First-principles data

* LaHfF7 (P2_1): r2SCAN shifted to the HSE06 gap long-wavelength index of refraction 1.46, electronic contribution to the dielectric constant 2.12, optical constant n at 589 nm 1.46, zero-frequency electronic birefringence Δn(0) 0.012, birefringence Δn at 589 nm 0.012, Abbe's number 92
* paraelectric tin thiohypodiphosphate: r2SCAN shifted to the HSE06 gap long-wavelength index of refraction 2.70, electronic contribution to the dielectric constant 7.27, optical constant n at 589 nm 2.95, zero-frequency electronic birefringence Δn(0) 0.130, birefringence Δn at 589 nm 0.177, direct absorption edge (α = 1 μm⁻¹) 2.74 eV; vs lab value: Sn2P2S6 (Pc): refractive index = 2.8 (single crystal, at 1313 nm)
* Na5AuCl4 (I4/mmm): r2SCAN+rVV10 shifted to the HSE06 gap long-wavelength index of refraction 1.86, electronic contribution to the dielectric constant 3.45, optical constant n at 589 nm 1.96, zero-frequency electronic birefringence Δn(0) 0.090, birefringence Δn at 589 nm 0.161, direct absorption edge (α = 1 μm⁻¹) 3.32 eV
* NaInS2 (R-3m): r2SCAN shifted to the HSE06 gap long-wavelength index of refraction 2.34, electronic contribution to the dielectric constant 5.45, optical constant n at 589 nm 2.45, zero-frequency electronic birefringence Δn(0) 0.098, birefringence Δn at 589 nm 0.121, Abbe's number 16
* LaGaI4 (C2/m): r2SCAN+rVV10 shifted to the HSE06 gap long-wavelength index of refraction 2.23, electronic contribution to the dielectric constant 4.98, optical constant n at 589 nm 2.39, zero-frequency electronic birefringence Δn(0) 0.158, birefringence Δn at 589 nm 0.231, direct absorption edge (α = 1 μm⁻¹) 2.85 eV
* HfTiO4 (P2/c): r2SCAN shifted to the HSE06 gap long-wavelength index of refraction 2.22, electronic contribution to the dielectric constant 4.95, optical constant n at 589 nm 2.28, zero-frequency electronic birefringence Δn(0) 0.121, birefringence Δn at 589 nm 0.135, Abbe's number 33; vs lab value: HfTiO4 (orthorhombic, Pbcn): refractive index = 2.08 (film, at 550 nm, as deposited, XPS Hf:Ti 0.48:0.52)
* C18H32N8O6PtS4 (P-1): r2SCAN+rVV10 shifted to the HSE06 gap long-wavelength index of refraction 1.98, electronic contribution to the dielectric constant 3.94, zero-frequency electronic birefringence Δn(0) 0.402, birefringence Δn at 589 nm 1.543, direct absorption edge (α = 1 μm⁻¹) 2.00 eV, theoretical optical absorption onset relative to Eg 0.01 eV
* TlBe2F5 (C2/c): r2SCAN shifted to the HSE06 gap + SOC long-wavelength index of refraction 1.54, electronic contribution to the dielectric constant 2.36, optical constant n at 589 nm 1.56, zero-frequency electronic birefringence Δn(0) 0.007, birefringence Δn at 589 nm 0.007, Abbe's number 42
* SrFe2F6 (C2/m): r2SCAN+U shifted to the HSE06 gap long-wavelength index of refraction 1.48, electronic contribution to the dielectric constant 2.19, optical constant n at 589 nm 1.49, zero-frequency electronic birefringence Δn(0) 0.013, birefringence Δn at 589 nm 0.014, Abbe's number 70
* H2SO4 (P21/c): r2SCAN+rVV10 shifted to the HSE06 gap long-wavelength index of refraction 1.56, electronic contribution to the dielectric constant 2.45, optical constant n at 589 nm 1.57, zero-frequency electronic birefringence Δn(0) 0.062, birefringence Δn at 589 nm 0.063, Abbe's number 90
* BaCeCuS3 (Cmcm): r2SCAN+rVV10 shifted to the HSE06 gap long-wavelength index of refraction 2.26, electronic contribution to the dielectric constant 5.12, optical constant n at 589 nm 2.35, zero-frequency electronic birefringence Δn(0) 0.084, birefringence Δn at 589 nm 0.102, direct absorption edge (α = 1 μm⁻¹) 3.08 eV
* barium hexafluorogermanate (BaGeF6) (R-3): r2SCAN shifted to the HSE06 gap long-wavelength index of refraction 1.49, electronic contribution to the dielectric constant 2.22, optical constant n at 589 nm 1.50, zero-frequency electronic birefringence Δn(0) 0.018, birefringence Δn at 589 nm 0.018, Abbe's number 110